formula; symmetry; theory; V (MLIP-relaxed) [Å³ per atom]; E_form (relaxed and evaluated with an ML potential) [eV per atom]; MLIP E_hull (MLIP-relaxed structure) [meV per atom]
Rh4SrAs4; I4/m; a learned potential, which relaxed it where DFT didn't; 18.51; -0.558; 165